Calculated properties

Calculations on cubic AlCr<sub>4</sub>NiS<sub>8</sub> in F-43m, cubic with r2SCAN yield a frequency of the highest phonon mode of 449 1/cm, a maximum longitudinal phonon frequency at the Gamma point of 441 1/cm, a phonon band center of 262 1/cm, a Debye temperature from the mean lattice vibrational frequency of 503 K, a largest phonon band gap of 8 1/cm and an E<sub>ZPE</sub> of 48.7 meV/atom.